Task: estimate the PBE0-D3(BJ)//ωB97X-D3(BJ) result for the gas-phase ion-pair formation e⁻ + MoCp2F2 → MoCp2F⁺ + F⁻ + e⁻ (remark: not checked against measurements).
Answer: thermochemical threshold energy at 0 K 6.71 eV

Task: estimate the HSE06 hybrid DFT result for a copper-for-hafnium substitution in monoclinic HfO2 (charge -2, spin 1/2, about C1 symmetry, nucleus: O with 1 Cu at 1.91 Å and 2 Hf at 1.99 to 2.09 Å, 1.91 Å from the atom with the most spin).
Answer: isotropic ¹⁷O hyperfine coupling a -43.2 MHz, axial ¹⁷O hyperfine coupling b (A∥ = a + 2b) -10.3 MHz, quadrupole coupling eQVzz/h of ¹⁷O -2.42 MHz, field-gradient asymmetry η 0.52, net spin on the atom (in its Voronoi cell) 0.057 electrons and net s spin on the atom (in its PAW sphere) 0.005 electrons

Q: What does r²SCAN+rVV10 give for layered hexagonal (held flat) AlN (clamped to the wurtzite phase's (0001) plane at +2% biaxial strain)?
A: The mean Bader charge of Al is 2.53 e and the mean Bader charge of N is -2.53 e.

Q: What does r²SCAN+rVV10 give for (Sc, Nb) co-doped monoclinic HfO2 (P21/c) with 12.5% Sc and 12.5% Nb on the cation sites (relaxed lattice parameters and positions (zero stress), one Hf24Sc4Nb4O64 SQS, no configurational averaging)?
A: The density is 8.988 g/cm³ and the effective polar phonon frequency is 343 cm-1.

Q: What does r2SCAN meta-GGA give for a Zn atom (bonded to 4 O; 3.51 Å from the defect) at interstitial H (charge -1; as a hydroxyl; nearest metals In at 2.6 Å, Zn at 2.6 Å, In at 2.6 Å, Zn at 2.7 Å and In at 2.9 Å) in non-crystalline In-Zn oxide of metal composition In:Zn = 1:1 (remark: such values missed their lab check; a learned potential made the glass; it may ionize in a larger cell; metals trap two of the electrons, and in HSE06 such forms are almost never as stable as charge +1)?
A: The quadrupole coupling C_Q of ⁶⁷Zn is 11.1 MHz and the field-gradient asymmetry η is 0.45.

Q: What does PBEsol ΔSCF on HSE06 geometries give for an O atom (bonded to 1 C at 1.47 Å and 1 Si at 1.67 Å with an angle of 120°; 0.6 Å into the amorphous SiO2 from the interface at the C face (000-1) of 4H-SiC) in a stack of SiO2 on the polar faces of 4H-SiC (model 4) (remark: atoms' shifts narrowly missed their lab check; one small model of the interface)?
A: The core-level O 1s binding-energy shift (relative to the mean line inside the amorphous SiO2) is -0.50 eV, the initial-state part of the O 1s shift (relative to the mean line inside the amorphous SiO2) is 0.64 eV and the final-state (screening) part of the O 1s shift (relative to the mean line inside the amorphous SiO2) is -1.14 eV.

Q: What does PBE0-D3(BJ)//ωB97X-D3(BJ) give for the gas-phase dissociation InMe2(OCH2CF3) → InMe2 + OCH2CF3 (remark: not checked against measurements)?
A: The bond dissociation energy at 0 K is 3.50 eV.

Q: What does DD-PBE0 on HSE06 geometries give for interstitial molybdenum in diamond cubic Si [Fd-3m] (charge +1, spin 1/2, about C3v symmetry, nucleus: Si with 4 Si at 2.34 to 2.39 Å and 1 Mo at 2.49 Å, 2.49 Å from the atom with the most spin) (remark: sensitive to the k-mesh; rough, as it's sensitive to the k-mesh; the isotropic part lacks core polarization)?
A: The isotropic ²⁹Si hyperfine coupling a is 25.9 MHz and the axial ²⁹Si hyperfine coupling b (A∥ = a + 2b) is -1.19 MHz.

Q: What does RPBE//r²SCAN+rVV10 give for the etch step (*N)SiF3 + CHF3(g) → *N(CHF2) + SiF4(g) (CHF3 breaking the last Si-N back bond; once the site has reacted with 2 HF) on β-Si3N4(0001) (θ_F = 6.0 nm⁻², θ_NH = 6.0 nm⁻²) (lateral cell area of 1.50 nm²) (remark: r2SCAN+rVV10 missed its lab check on barriers; a lower path may exist)?
A: The activation barrier (from the adsorbed state) is 3.53 eV, the transition-state energy (relative to the separated reactants) is 3.64 eV, the reverse barrier (from the adsorbed products) is 3.96 eV and the overall barrier (largest rise from any state to a later one, desorption included) is 3.64 eV.

Q: What does PBE0-D3(BJ)//ωB97X-D3(BJ) give for the gas-phase ion-pair formation e⁻ + CuCp(OH) → CuCp⁺ + OH⁻ + e⁻ (remark: not checked against measurements; the double hybrid and the other functionals disagree)?
A: The thermochemical threshold energy at 0 K is 8.83 eV.

Task: estimate the r²SCAN ΔSCF on r²SCAN+rVV10 geometries result for an N atom (bonded to 2 H and N, and to Cu of the surface; one of 2 alike) of intact adsorbed N2H4 on bare Cu(111) surface (at a coverage of 1.14/nm²) (remark: not checked against measurements).
Answer: core-level N 1s binding-energy shift (relative to N bonded to 2 H and N in gaseous N2H4, after adding the adsorbate-free surface's work function) -0.14 eV, initial-state part of the N 1s shift (relative to N bonded to 2 H and N in gaseous N2H4, after adding the adsorbate-free surface's work function) 3.23 eV and final-state (screening) part of the N 1s shift (relative to N bonded to 2 H and N in gaseous N2H4, after adding the adsorbate-free surface's work function) -3.37 eV

Q: What does RPBE give for CaNi2Si2 [I4/mmm] (remark: not checked against measurements)?
A: The ballistic conductance per area (across the (001) plane) is 0.643 ×10¹⁵ S/m², the ballistic conductance per area (across the (100) plane) is 0.800 ×10¹⁵ S/m², the ballistic conductance per area (across the (110) plane) is 0.771 ×10¹⁵ S/m², the ballistic conductance per area (across the (101) plane) is 0.800 ×10¹⁵ S/m², the ballistic conductance per area (across the (111) plane) is 0.784 ×10¹⁵ S/m² and the ballistic conductance per area (mean over all planes) is 0.770 ×10¹⁵ S/m².

Q: What does r²SCAN+rVV10 give for the reaction Mo(C6H6)2 → C12H11Mo* + H* (by C-H scission, on the surface's metal atoms) at a full inhibitor layer of aniline (bound by aniline → C6H6N* + ½ H2; 4.5 per nm²), less one molecule per cell, on bare TiN(100) (1.78 nm² cell) (remark: not checked against measurements; a structure isn't fully relaxed; other bonds change too)?
A: The transition-state energy (relative to the separated reactants) is 0.31 eV, the shift of the transition-state energy by the inhibitor (inhibited less uninhibited surface, each at its best site) is -0.01 eV and the reaction energy (from the separated reactants to the adsorbed products) is 0.23 eV.

Task: estimate the r²SCAN on r²SCAN+rVV10 geometries result for the reaction Si-O + HF → Si-F + H-O of one molecule with one Si-O bond in Si30B8O72 glass (a borosilicate with cation ratio B:Si = 4:15) (one site chosen for a low-lying TS, d(Si–O) = 1.63 Å, ∠Si–O–Si = 133°, 4 O on the attacked Si, 2 Si on the leaving O) (remark: not checked against measurements; the glass is a bond-switching model).
Answer: energy of the molecule beside the bond before it reacts (relative to the free gas and the empty glass) -0.42 eV

Task: estimate the DFT-LDA result for the perovskite polymorph of SrSnO3 ((001) film coherently strained by -2% in plane, P21/m, pseudocubic frame with a ≤ b, monodomain at 0 K and fixed strain) (remark: not checked against measurements).
Answer: lowest principal static permittivity 13.4, middle principal static permittivity 14.9 and highest principal static permittivity 17.5

Task: estimate the r²SCAN+rVV10//rev-vdW-DF2 result for the reaction CHNH2* → CNH2* + H* on N-terminated ε-TaN(10-11) (remark: the same calculation in rev-vdW-DF2 missed its lab check).
Answer: activation barrier from the adsorbed reactant 1.01 eV

Q: What does B3LYP-D4/C-PCM with no outer waters give for the [Cu(C2H3O3)(H2O)4]⁺ cation in water (octahedral, doublet, ligand bound by 1 alcohol OH and 1 carboxyl O, protonated at coordinated alcohol O; ligand, in any protonation state: glycolate)?
A: The bond length from Cu to the ligand's carboxyl O is 1.933 Å, the bond length from Cu to the ligand's alcohol OH is 2.060 Å, the shortest bond length from Cu to water is 2.015 Å and the longest bond length from Cu to water is 2.343 Å.

Task: estimate the PBEsol on rescaled r²SCAN geometries result for a freestanding (111) thin film (t = 3.1 nm) of Au [Fm-3m] (13 ML, T = 300 K, I ∥ [10-1]) (remark: not checked against measurements).
Answer: ballistic conductance per width (Fermi level shifted by -0.2 eV) 35.3 G₀/nm, ballistic conductance per width (Fermi level shifted by -0.1 eV) 35.8 G₀/nm, ballistic conductance per width (Fermi level shifted by +0.1 eV) 36.5 G₀/nm and ballistic conductance per width (Fermi level shifted by +0.2 eV) 36.9 G₀/nm

Task: estimate the rev-vdW-DF2 result for Al(CH3)2 coadsorbed with a pre-existing Cp adlayer (3.7 per nm²) on Al/Ni-terminated NiAl(110) (simulation cell of 1.64 nm² in the surface plane) (remark: this method missed its lab check on clean surfaces; an adsorbed state may be short-lived; the clean surface's cell may differ in width).
Answer: change in adsorption energy from the clean surface (positive if weaker) 0.70 eV

Task: estimate the PBEsol + Boltzmann transport result for Si-terminated C54 TiSi2(010) under a thin melt-quenched SiO2 layer (layer of 39 atoms per nm², mean of 2 samples, cut with its top layer 0.72 Å above the next (Ti) layer, 163 Å² surface cell, with a the shortest axis and c the longest) (remark: the same calculation in r2SCAN missed its lab check on pure metals; a learned potential made the layer; the bare face reconstructs in this cell).
Answer: diffuseness 1 - p of electron scattering (share of drift momentum lost, 0 if specular) 0.785, added resistivity times thickness per surface of a thick film (averaged over current directions) 15.21 μΩ cm nm, added resistivity times thickness per surface of a thick film (current along [100]) 14.90 μΩ cm nm and added resistivity times thickness per surface of a thick film (current along [001]) 15.53 μΩ cm nm

Q: What does B2GP-PLYP-D3(BJ)//ωB97X-D3(BJ) give for the gas-phase dissociation Hf(NMe2)3 → Hf(NMe2)2 + NMe2 (remark: not checked against measurements)?
A: The bond dissociation energy at 0 K is 3.79 eV.

Q: What does DFT-LDA give for anatase-structured TiO2–GeO2 ordered as a (001) superlattice (2/2 cation-layer stacking, stress-free) (remark: not checked against measurements)?
A: The energy relative to 0.5 anatase TiO2 + 0.5 rutile GeO2 is 161.6 meV per formula unit.

Q: What does DFT (PBEsol) give for an extra Al atom adsorbed on the terminating Al/Ru layer of CsCl-type RuAl(211) (surface reconstruction not considered) (remark: not checked against measurements; this ideal face wouldn't be stable in equilibrium; uses lower magnetic states in which it wasn't relaxed)?
A: The effective formation energy (against the bulk, stoichiometric crystal at 300 °C) is -0.47 eV.

Task: estimate the transition-state theory on r²SCAN+rVV10 result for the reaction MoCl5 → MoCl4* + Cl* (dissociative adsorption) on pristine Al(111) surface (1.10 nm² slab cell) (remark: this method missed its lab check on barriers).
Answer: log10 of the rate constant of crossing the barrier in s⁻¹ (from the adsorbed state, 100 °C) 10.3, log10 of the rate constant of crossing the barrier in s⁻¹ (from the adsorbed state, 200 °C) 10.9, log10 of the rate constant of crossing the barrier in s⁻¹ (from the adsorbed state, 300 °C) 11.2 and log10 of the rate constant of crossing the barrier in s⁻¹ (from the adsorbed state, 400 °C) 11.4

Q: What does rev-vdW-DF2 give for carbon adatom layer on the aluminum-terminated Al3Ti(110) surface (simulation cell of 1.4 nm² in the surface plane) (remark: the surface itself rearranges)?
A: The work function (10.7 per nm²) is 4.18 eV, the work function (12.1 per nm²) is 4.27 eV, the work function (12.9 per nm²) is 4.04 eV and the mean Bader charge per adsorbate (12.9 per nm²) is -2.65 e.

Q: What does r2SCAN meta-GGA give for a Zn atom (bonded to 4 O; 2.43 Å from the defect) at interstitial H (charge +1; as a hydroxyl; nearest metals Zn at 2.4 Å, In at 2.6 Å, In at 2.9 Å, In at 3.1 Å and Ga at 3.2 Å) in amorphous InGaZnO4 with a low mass density of 5.24 g cm⁻³ (remark: such values missed their lab check; a learned potential made the glass)?
A: The quadrupole coupling C_Q of ⁶⁷Zn is -21.2 MHz and the field-gradient asymmetry η is 0.40.

Q: What does HSE06 (relaxed in HSE06) give for V_O in a-In-Ga-Zn-O (In:Ga:Zn = 1:4:1) (174-atom supercell, sample 4, E_F at the CBM, referenced to ½O2) (remark: a learned potential made the glass; not checked against measurements)?
A: The lowest formation energy plus long-range migration barrier (charge +2) is 4.03 eV.

Task: estimate the LAK result for LiAg2Ge [Fm-3m] (remark: not checked against measurements).
Answer: ballistic conductance per area (across the (001) plane) 0.652 ×10¹⁵ S/m², ballistic conductance per area (across the (110) plane) 0.642 ×10¹⁵ S/m², ballistic conductance per area (across the (111) plane) 0.650 ×10¹⁵ S/m² and ballistic conductance per area (mean over all planes) 0.647 ×10¹⁵ S/m²

Q: What does rev-vdW-DF2 give for CoHCl on the (0001) surface of cobalt?
A: The net Bader charge on the adsorbate is -0.42 e, the work function change on adsorption (one adsorbate per 0.85 nm²) is -0.07 eV and the highest harmonic wavenumber of the adsorbate is 1313 cm-1.

Task: estimate the transition-state theory on rev-vdW-DF2//r²SCAN+rVV10 result for the reaction O-[C4H12NSi]* + Hf(NO3)4 → O-Hf(NO3)3* + [C4H12NSi]NO3 at a full inhibitor layer of bis(dimethylamino)dimethylsilane (bound by SiMe2(NMe2)2 + H* → SiC4H12N* + C2H7N; 2.1 per nm²) on a-SiO2 with an OH site density of 4.1 sites/nm² (10 Pa gas pressure, 1.45 nm² cell) (remark: not checked against measurements; one patch of a glass that a learned potential made; the slab has a lower form; with estimated vibrations).
Answer: log10 of the net rate per site in s⁻¹, ignoring competing reactions (150 °C) -27.3, log10 of the net rate per site in s⁻¹, ignoring competing reactions (250 °C) -22.5 and log10 of the net rate per site in s⁻¹, ignoring competing reactions (350 °C) -19.3

Q: What does r²SCAN+rVV10 give for wurtzite AlN containing 4.17 at.% boron relative to total cations ((0001) film, in-plane biaxial strain -1%, a single quasi-random Al46B2N48 configuration) (remark: this method missed its lab check)?
A: The optical permittivity perpendicular to c is 4.20 and the optical permittivity along c is 4.42.

Q: What does r²SCAN+rVV10 give for a C atom (in C8H11O2Si; bonded to H and 2 C; one of 5 alike) of the adsorbed product of the step O-H* + SiPh(OMe)3 → O-SiPh(OMe)2* + MeOH on hydroxylated α-Al2O3(0001), with 15.3 bridging OH per nm² (coverage 0.73 per nm²) (remark: the product may have lower forms)?
A: The bond length C-H is 1.09 Å, the shortest bond length C-C is 1.39 Å, the longest bond length C-C is 1.40 Å and the height above the adsorbate-free surface's top heavy atom is 2.9 Å.